the reaction Ru(acac)3* → Ru(acac)2* + acac* on Ru(0001) precovered with 13.2 Al per nm², 1.59 nm² cell, acac: acetylacetonate / r²SCAN+rVV10//rev-vdW-DF2 (remark: the same calculation in rev-vdW-DF2 missed its lab check on clean surfaces' barriers; the surface itself rearranges; the search may have missed a lower arrangement of the layer; DFT didn't follow the whole path) / activation energy (E_a) relative to the adsorbed reactant state 0.43 eV / E_TS − E(gas-phase reactant) -2.48 eV